When ZrTi2GeO8 [Cm, No. 8] is calculated with rigid-ion Morse (force field), the mean atomic volume is 12 A^3/atom.
When YFe2NiGa4 [R-3m, No. 166] is calculated with GGA-PBEsol, the mean atomic volume is 15 A^3/atom.